DFT results

rhombohedral Ag2RbSbCl6 (space group #146); r2SCAN+rVV10 shifted to the HSE06 gap; direct-transition absorption onset at α = 1 × 10⁴ cm⁻¹: 4.07 eV; theoretical optical absorption onset relative to Eg: 0.14 eV; direct-transition absorption onset at α = 10 × 10⁴ cm⁻¹: 4.36 eV; absorption coefficient at 589 nm from direct transitions: 0.00 per μm; theoretical maximum power conversion efficiency of a 0.5 μm thick solar cell from direct absorption: 0.0 %
monoclinic ZrCoCa2O6 (space group #14); r2SCAN+U shifted to the HSE06 gap; direct-transition absorption onset at α = 1 × 10⁴ cm⁻¹: 2.88 eV; theoretical optical absorption onset relative to Eg: 0.12 eV; direct-transition absorption onset at α = 10 × 10⁴ cm⁻¹: 3.04 eV; absorption coefficient at 589 nm from direct transitions: 0.00 per μm; theoretical maximum power conversion efficiency of a 0.5 μm thick solar cell from direct absorption: 6.1 %
NaCaNpBr6 (space group P-31c); r2SCAN+rVV10 shifted to the HSE06 gap; direct-transition absorption onset at α = 1 × 10⁴ cm⁻¹: 4.69 eV; theoretical optical absorption onset relative to Eg: 0.98 eV; direct-transition absorption onset at α = 10 × 10⁴ cm⁻¹: 4.88 eV; absorption coefficient at 589 nm from direct transitions: 0.00 per μm; theoretical maximum power conversion efficiency of a 0.5 μm thick solar cell from direct absorption: 0.1 %
Sr3InAlO6 (space group R-3c); r2SCAN shifted to the HSE06 gap; direct-transition absorption onset at α = 1 × 10⁴ cm⁻¹: 4.64 eV; theoretical optical absorption onset relative to Eg: 0.18 eV; direct-transition absorption onset at α = 10 × 10⁴ cm⁻¹: 5.41 eV; absorption coefficient at 589 nm from direct transitions: 0.00 per μm; theoretical maximum power conversion efficiency of a 0.5 μm thick solar cell from direct absorption: 0.0 %